Calculated properties

Q: What does RPA@r²SCAN give for ordered Cs0.5K0.5HS in #6?
A: The mixing energy relative to KHS and CsHS in the R3m structure is 26.14 meV per atom.